Simulation summary

tantala in Cm by LDA -> reciprocal of the direction-averaged inverse hole effective mass 2.229 m_e
ordered ZnS0.6Se0.4 in R3m, at 2 GPa by PBEsol -> reciprocal of the direction-averaged inverse hole effective mass 0.333 m_e
Y2GeSiO7 in Cm, +1% biaxial strain in the (010) plane, other dimensions held by PBE (remark: doubtful) -> reciprocal of the direction-averaged inverse hole effective mass 3.008 m_e
alpha-lead(II) oxide in P4/nmm, +1.5% biaxial strain in the (001) plane by LDA (remark: doubtful) -> reciprocal of the direction-averaged inverse hole effective mass 2.411 m_e
BN in F-43m by PBEsol -> reciprocal of the direction-averaged inverse hole effective mass 0.517 m_e
Cd2TiSnO6 in R3, -1% biaxial strain in the (0001) plane by PBEsol -> reciprocal of the direction-averaged inverse hole effective mass 1.170 m_e, strain energy 2.535 meV atom⁻¹, avg. in-plane stress (+ = tension) -3.100 GPa
lithium scandate in I41/amd by r²SCAN (remark: doubtful) -> reciprocal of the direction-averaged inverse hole effective mass 1.415 m_e
Ti2Si3C5 in P3m1, +1% uniaxial strain along [0001], other dimensions held by LDA -> reciprocal of the direction-averaged inverse hole effective mass 0.787 m_e, strain energy 1.317 meV atom⁻¹, σ (uniaxial, tension positive) 3.810 GPa